Simulation summary

the aqueous cleavage of the B-N bond of B(NH2)(OH)-NHB(NH2)2 (a cluster model of boron nitride) by HF (3 further explicit waters, etchant at 1 mol/L, associative path) was studied in LC-ωPBE-D3(BJ)/SMD//B3LYP-D4 (remark: this method missed its lab check), where its ΔG of the reactant complex vs. separated reactants (25 °C) equals 8.6 kJ mol⁻¹, its G<sub>rel</sub> of the 1st TS (forming B–F bond, 25 °C, zero at separated reactants) equals 36.7 kJ mol⁻¹, its Gibbs energy change from the separated reactants to the first intermediate (adduct) at 25 °C equals -15.4 kJ mol⁻¹, its Gibbs energy ΔG of the 2nd intermediate (addition complex) relative to the infinitely separated reactants at 25 °C equals 7.7 kJ mol⁻¹, its Gibbs free energy of the third intermediate (adduct) relative to the separated reactants at 25 °C equals -1.3 kJ mol⁻¹ and its Gibbs free energy of the fourth transition state (B-N bond cleavage) relative to the separated reactants at 25 °C equals 27.9 kJ mol⁻¹. Within r2SCAN, a Ce-for-Zn substitution in ZnInGaO<sub>4</sub> (#160) (ordered model, q = +2) is found to have a d<sub>NN</sub>(Ce–O) of 2.10 Å, a bond-stretching force constant k between Ce and its nearest O neighbor of 10.2 eV/Å², a distance from Ce to each of its 2nd to 4th closest O neighbours of 2.14 Å, a k<sub>stretch</sub>(Ce–O) for the 2nd–4th closest O atoms to Ce of 9.7 eV/Å², an interatomic distance r(Ce–O) to the 5th closest O atom of 2.45 Å and a bond-stretching force constant k between Ce and its 5th closest O atom of 2.6 eV/Å². the fourth intermediate in the aqueous oxidation of the Si-Si bond of SiF3-SiF3 (a cluster model of silicon) by H2O2 (3 further explicit waters, etchant at 1 mol/L, multistep oxidation; at this point: adduct) was studied in ωB97M-V/SMD//B3LYP-D4, where its Wiberg bond index (WBI) for the Si-Si bond to the departing group equals 0.78, its intrinsic atomic orbital partial charge on the central silicon atom equals 1.60 e and its IAO partial charge of the leaving silicon atom equals 1.51 e. A Ge-for-Si substitution neighboring the F interstitial in low quartz (SiO<sub>2</sub>) (lowest-energy configuration for each charge state) was studied in HSE06 (remark: not checked against measurements), where its relaxation volume in charge state 0 equals 15.3 Å³. A S-for-O substitution neighboring a S-for-O substitution in baddeleyite-type HfO<sub>2</sub> (O site (3 × Hf, 2.04–2.14 Å), q = +2) was studied in r2SCAN (remark: such values missed their lab check), where its initial-state ΔBE(O 1s) vs. defect-free crystal (single atom at r = 3.6 Å from defect center) equals 0.41 eV, its initial-state O 1s core-level binding-energy shift relative to the perfect crystal, averaged over 2 atoms 3.7 Å from the defect center equals 0.57 eV, its initial-state ΔBE(O 1s) vs. defect-free crystal (single atom at r = 3.9 Å from defect center) equals 0.36 eV, its initial-state ΔBE(O 1s) vs. defect-free crystal (single atom at r = 4.1 Å from defect center) equals 0.47 eV and its initial-state ΔBE(O 1s) vs. defect-free crystal (single atom at r = 5.2 Å from defect center) equals 0.75 eV. Vanadium (V, which isn't a vacancy) on Zr's site in monoclinic ZrO2 (P21/c) (charge 0, spin 1/2, about C1 symmetry, nucleus: O with 3 Zr at 2.14 to 2.34 Å and 1 V at 2.23 Å, 2.23 Å from the atom with the most spin) was studied in DD-PBE0 on HSE06 geometries, where its ¹⁷O Fermi contact term equals 2.59 MHz, its anisotropic part b of the ¹⁷O hyperfine interaction (A∥ = a<sub>iso</sub> + 2b) equals -1.89 MHz, its ¹⁷O quadrupole coupling constant equals -1.60 MHz and its net spin within the atom's Voronoi cell equals 0.004 electrons. Within harmonic transition-state theory on optB88-vdW//rev-vdW-DF2, acac(ads) + N<sub>2</sub>H<sub>4</sub>(ads) → Hacac(ads) + NH<sub>2</sub>NH(ads) on Pt(111) (Hacac: acetylacetone (enol), acac: acetylacetonate) (remark: the same calculation in rev-vdW-DF2 missed its lab check on barriers; a lower minimum lies just before the saddle) is found to have a base-10 logarithm of the per-site forward rate constant in s⁻¹ at 200 °C and unit coverages of 11.5, a base-10 logarithm of the per-site forward rate constant in s⁻¹ at 300 °C and unit coverages of 11.5 and a base-10 logarithm of the per-site forward rate constant in s⁻¹ at 400 °C and unit coverages of 11.5. the elementary step HCHO* → HCO* + H* at the Si/Ti-terminated (0001) surface of Ti<sub>5</sub>Si<sub>3</sub> was studied in RPBE//rev-vdW-DF2 (remark: not checked against measurements; the program warned about an electronic state), where its energy change of the surface reaction, each species adsorbed on its own equals -0.95 eV. Si dissolved in ZrC (#225) (element-rich limits at μ<sub>i</sub> = μ<sub>i</sub>(pure element) or where a vacancy formation energy reaches zero, other compounds neglected) was studied in RPBE on r2SCAN geometries (remark: not checked against measurements), where its Q<sub>int</sub> (equilibrium, Zr-rich, from the most stable site) equals 5.28 eV and its Q<sub>int</sub> (equilibrium, C-rich, from the most stable site) equals 4.40 eV. Phosphorus replacing carbon at the silicon-core 90° Shockley partial basal dislocation in SiC (#186) (4H polytype, Burgers vector 1/3⟨1-100⟩, line along ⟨11-20⟩, glide plane (0001), core structure: glide set, with the single-period reconstruction, one defect per 12.3 Å of line) was studied in HSE06 on r2SCAN geometries (remark: the same calculation in r2SCAN missed its lab check in Si), where its binding energy to the dislocation in charge state +1 (positive = attractive) equals 1.63 eV. Within PBEsol on HSE06 geometries, an In antisite on the P site in cubic InP (#216) (charge +2, spin 1, about C3v symmetry, nucleus: P with 4 In at 2.54 to 2.55 Å, 8.39 Å from the atom with the most spin, mean of 6 alike) (remark: the ground state is unsure) is found to have a net spin within the atom's Voronoi cell of 0.017 electrons. Within ωB97M-V/C-PCM//B3LYP-D4, the aqueous cleavage of the Si-N bond of Si(OSi(OH)3)(OH)2-NHSiH3 (a cluster model of nitride with silica on it) by H3PO4 with H3O⁺ (3 extra explicit H2O, [preassociated etchant] = 1 M, associative mechanism) (remark: this method missed its lab check; the change with temperature is unreliable; ωB97M-V's Si-N barriers are far below those from measured etch rates) is found to have a per-bond log10 TST rate (rate in s⁻¹) for 1 M preassociated etchant at T = 80 °C of 6.3 and a per-bond log10 TST rate (rate in s⁻¹) for 1 M preassociated etchant at T = 160 °C of 5.1.